Al5P3Sb2 (R3m) was studied in PBE+D3(BJ) (remark: doubtful), where its conduction-band effective mass equals 0.35 m_e. trigonal HfSiC2 (P3m1) (-1.5% (11-20) biaxial strain) was studied in DFT (r2SCAN), where its conduction-band effective mass equals 0.54 m_e. Within DFT (PBEsol), Ag2CdSiSe4 (I-4) is found to have a conduction-band effective mass of 0.08 m_e. Within DFT-LDA, trigonal CaZn2P2 (P-3m1) (-1% (0001) biaxial strain) is found to have a conduction-band effective mass of 0.32 m_e. monoclinic ordered Zr0.5Ti0.5O2 (Pc) (-3.6% biaxial strain in (010), no Poisson relaxation) was studied in DFT-LDA (remark: doubtful), where its conduction-band effective mass equals 1.90 m_e. Within DFT (PBEsol), tetragonal YSc2InN4 (I4/mmm) (uniaxial strain ∥ [110]: -2.4%) is found to have a conduction-band effective mass of 0.30 m_e. Within AM05, hexagonal ordered Ge1.5Si1.5N4 (P-6) (-2.25% (0001) biaxial strain) is found to have a conduction-band effective mass of 0.40 m_e. Within RPBE, rhombohedral scandium aluminate (ScAlO3) (R3c) is found to have a conduction-band effective mass of 3.31 m_e. Within DFT-LDA, a sheet of MoSeTe (+3.6% biaxial strain in its plane) is found to have a conduction-band effective mass of 0.47 m_e. Within r2SCAN+rVV10, triclinic Ti2SiGeN4O2 (P1) (+1% biaxial strain in (001), no Poisson relaxation) (remark: doubtful) is found to have a conduction-band effective mass of 2.84 m_e. Within DFT-LDA, monoclinic Cd3SiGe2N6 (C2/m) is found to have a conduction-band effective mass of 0.16 m_e. Rb2GeSe3 (C2/m) (-2.4% uniaxial strain along [001]) was studied in DFT (PBE), where its conduction-band effective mass equals 1.02 m_e. rhombohedral GeAl2SnO6 (R3) was studied in BLYP, where its conduction-band effective mass equals 0.73 m_e. Within revTPSS, an atomically thin sheet of ordered HfSe1.5S0.5 (-0.8% uniaxial strain along the shortest lattice vector) is found to have a conduction-band effective mass of 0.32 m_e. monoclinic TaSbO5 (P2/m) was studied in PBE+U, where its conduction-band effective mass equals 0.35 m_e. GaAlSb2 (Cm) (+3.6% uniaxial strain along [100], other dimensions held) was studied in DFT (PBE), where its conduction-band effective mass equals 0.04 m_e. Within SCAN, MgTiO3 (P4mm) (at 10 GPa) (remark: doubtful) is found to have a conduction-band effective mass of 0.84 m_e. monoclinic InGa5P6 (Cm) was studied in DFT (r2SCAN) (remark: doubtful), where its conduction-band effective mass equals 0.16 m_e. Within DFT (PBEsol), tetragonal Li2SiWO6 (P4/m) (remark: doubtful) is found to have a conduction-band effective mass of 0.82 m_e. rhombohedral bismuth ferrite (R3c) (-0.5% (0001) biaxial strain) was studied in DFT (PBE) (remark: doubtful), where its conduction-band effective mass equals 8.67 m_e. Within DFT (PBEsol), CsPbCl2Br (P4/mmm) (-2% uniaxial strain along [100]) is found to have a conduction-band effective mass of 0.19 m_e. hexagonal ordered Ca0.5Ba0.5H2 (P-6m2) was studied in DFT-LDA (remark: doubtful: the gap is so narrow that the bands may be inverted), where its conduction-band effective mass equals 0.43 m_e. tetragonal calcium lanthanum sulfide (CaLa2S4) (I-42d) (-2% (001) biaxial strain) was studied in vdW-DF2, where its conduction-band effective mass equals 0.56 m_e. Within r2SCAN+D3(BJ)-ATM+SOC, hexagonal InGaAl2N4 (P-6m2) (at 2 gigapascals) is found to have a conduction-band effective mass of 0.20 m_e.